## gas-phase reaction NbHCl4 → NbCl4 + H
PBE0-D3(BJ) results
R(Nb-H_LG) in the reactant, LG = leaving group: 1.706 Å
total Wiberg-Mayer bond index to the leaving ligand: 0.84
relaxed force constant of the breaking bond: 216 N/m
q_Bader(LG), reactant (LG = leaving group): -0.27 e
electronic dissociation energy to unrelaxed fragments: 231 kJ/mol

## freestanding (101)-oriented ZrO2 thin film 8 cation layers thick, cut from the ferroelectric orthorhombic Pca2_1 phase, polar axis along c, under +3% biaxial strain, clean surfaces
r²SCAN+rVV10 results
remark: not checked against measurements; it may have no barrier to the lower form; only metastable
average cation Bader charge in cation layer 7 (counted from the positive polar surface): 2.64 e
average cation Bader charge in cation layer 8 (counted from the positive polar surface): 2.59 e

## reaction 3 IrCl(CO)3(g) + 13/2 SiH4(g) → Ir3Si5(s) + 3/2 SiCl2(g) + 9 CO(g) + 13 H2(g)
rev-vdW-DF2 results
remark: this method missed its lab check, putting depositions too far uphill
reaction energy without zero-point or thermal corrections: -0.31 eV
ΔG at 200 °C with each gas at 1 bar: -9.15 eV
ΔG at 300 °C with each gas at 1 bar: -10.80 eV
ΔG at 400 °C with each gas at 1 bar: -12.47 eV

## gaseous trimethylantimony (SbMe3), C atom (bonded to 3 H and Sb; one of 3 alike), in the isolated-molecule limit
HSE06 ΔSCF on r²SCAN+rVV10 geometries results
remark: its lab check passed, but lacked some of these elements
EB(C 1s) (E_vac = 0, calibrated to one experimental line): 289.79 eV
C 1s CLS relative to C coordinated to 4 H in an isolated CH4 molecule: -1.05 eV

## one B atom filling a single Ni vacancy 2.1 Å beneath the Al/Ni-terminated (110) facet of NiAl, off-site relaxation of B
r²SCAN+rVV10 on rescaled rev-vdW-DF2 geometries results
remark: the same calculation in rev-vdW-DF2 missed its lab check on pure metals
substitution energy of B for Ni (B referenced to gas-phase BH3 minus 3/2 H2, Ni to ferromagnetic bulk Ni): 1.45 eV
E_segr from a like site at 4.2 Å depth to this site (negative if exothermic): -0.36 eV

## excess Ru atom in non-crystalline ZrB2, largest-void insertion with ionic relaxation, mean of the per-site values
RPBE on r²SCAN geometries results
remark: not checked against measurements; a learned potential made the glass
formation energy with μ_Ru = E(bulk Ru): -0.24 eV

## Σ13 (510)[001] symmetric tilt grain boundary in diamond-cubic Si
HSE06 results
remark: not checked against measurements; a lower structure may exist
grain boundary energy per unit area: 0.701 J m⁻²

## amorphous In2O3 (a-In2O3), O atom (bonded to 3 In; 3.12 Å from the defect) at an O vacancy (charge 0; the missing O was bonded to 3 In; nearest metals In at 1.9 Å, In at 2.4 Å, In at 3.1 Å, In at 3.7 Å and In at 3.8 Å)
LAK on r²SCAN geometries results
remark: such values missed their lab check; a learned potential made the glass; the structure isn't a minimum in HSE06; it may ionize in a larger cell; includes a lasting rearrangement of the glass
C_Q(¹⁷O): 4.02 MHz

## TaCl5 on 1 ML fcc-site H preadsorbed on Ru(0001), molecular adsorption, coverage 0.99 nm⁻²
r²SCAN+rVV10 results
closest nonbonded contact between adsorbate Ta and surface Ru: 4.36 Å
maximum change in Ta–Cl bond length upon adsorption: 0.043 Å

## amorphous InGaZnO4 (a-InGaZnO4), O atom (neighbours Ga at 1.90 Å (which has 4 O), Ga at 2.06 Å (5 O), In at 2.32 Å (5 O), In at 2.32 Å (5 O); 2.76 Å from the defect) at an O vacancy holding one H (charge +1; as H on metal; the missing O was bonded to 3 In and 1 Zn; nearest metals Zn at 1.8 Å, In at 2.1 Å, In at 2.4 Å, In at 2.5 Å and Ga at 3.6 Å)
r2SCAN results
remark: such values missed their lab check; a learned potential made the glass
C_Q(¹⁷O): 2.60 MHz
quadrupolar asymmetry parameter ηQ: 0.48

## aqueous cleavage of the Si-N bond of Si(OPO(OH)2)(OH)2-NHSiH3 (a cluster model of nitride in phosphoric acid) by acid hydrolysis with H3O⁺, with 3 extra explicit water molecules and 1 M etchant, via an associative route
PBE0-D3(BJ)/SMD//B3LYP-D4 results
remark: this method missed its lab check
ΔGPC relative to isolated reactants (T = 25 °C): -56.6 kJ/mol

## Rh3Te2 (Cmcm), r2SCAN structure, axes a < c < b
r²SCAN + SOC results
specific Sharvin conductance, (001) plane: 0.344 ×10¹⁵ S/m²
specific Sharvin conductance, (100) plane: 0.606 ×10¹⁵ S/m²
specific Sharvin conductance, (010) plane: 0.357 ×10¹⁵ S/m²
specific Sharvin conductance, (110) plane: 0.586 ×10¹⁵ S/m²
specific Sharvin conductance, (101) plane: 0.558 ×10¹⁵ S/m²
specific Sharvin conductance, (011) plane: 0.344 ×10¹⁵ S/m²

## Rh(111) (clean surface), surface Rh atom (bonded to 9 Rh, and to N and Si of the adsorbate; 0.1 Å above the adsorbate-free surface's top heavy atom) beside reacted SiH2(NMe2)2 (split into C4H12N2Si (on Rh) and 2 × H (on Rh)), θ = 1.01 nm⁻²
r²SCAN on r²SCAN+rVV10 geometries results
remark: other products may be lower
Bader charge on Rh in the ground state: 0.07 e
q_Bader(Rh) with the core hole (hole charge included): -0.04 e

## the reaction CH2CHCHCO* → CH2CHCH* + CO* on Ir(211)
rev-vdW-DF2 results
remark: not checked against measurements
ΔE of reaction with adsorbates at infinite separation: -1.11 eV

## Ta(CH3O)4(ads) → Ta(CH3O)3(ads) + CH3O(ads) on Al3Ta(110) with Al termination
RPBE//rev-vdW-DF2 results
transition-state energy relative to the adsorbed reactant: 0.64 eV

## the fifth transition state in the aqueous cleavage of the Si-N bond of Si(NH2)3-NHSiF3 (a cluster model of silicon nitride) by water (helped by H3PO4), 3 further explicit waters, etchant at 1 mol/L, associative path; at this point: H transfer
B3LYP-D4/C-PCM results
length of the Si–N bond to the leaving group: 2.032 Å
magnitude of the imaginary wavenumber: 933 cm-1